Calculated properties

| Compound | Space group | Theory | Formation energy from the elements [eV/atom] | observed |
|---|---|---|---|---|
| NdCoRuSi₂ | I4̄m2 | r2SCAN | -0.81 | - |
| Li₂HfP₂ | P4̄m2 | r2SCAN+rVV10 | -0.80 | - |
| Ag₂TeS₃ | Cc | rev-vdW-DF2 | -0.05 | - |
| CoC6N6H3 | P-31m | r2SCAN+rVV10 | 0.29 | - |
| rocksalt CaO | - | r2SCAN+U | -3.29 | formation enthalpy -635.09 kJ/mol (lime, 298 K, calorimetry) |
| TaCo₂B₂ | I4/mmm | r2SCAN | -0.50 | - |
| Ca₂LaSi₄ | Immm | r2SCAN | -0.65 | - |
| BaAg₆Ge₂ | P4/mmm | r2SCAN+rVV10 | -0.17 | - |
| Li₂Ni₃F₈ | C2/m | r2SCAN+U | -2.54 | - |
| Mn₃Pd₇ | Cmmm | r2SCAN+rVV10 | -0.40 | - |
| Zn₂Pt₃O₈ | C2/m | r2SCAN+U | -1.00 | - |
| MoNi3 | Pmmn | r2SCAN | -0.06 | - |
| TiSiO₄ | Cmmm | r2SCAN | -3.03 | - |
| Hf₄ZrN₅ | R3̄m | r2SCAN | -1.90 | - |
| Zr₄NiCu | I422 | r2SCAN | -0.20 | - |
| La₄Au₃Ge | Pmm2 | r2SCAN | -0.89 | - |